{"formula": "ordered Na0.5Li0.5Hg", "sg": "Fm-3m, No. 225", "xc": "r2SCAN", "crystallographic density Dx [g/cm³]": 8.30, "formation energy with respect to competing phases [meV/atom]": 48, "cohesive energy per atom [eV per atom]": 1.17, "total density of states (TDOS) at EF [per eV per atom]": 0.36}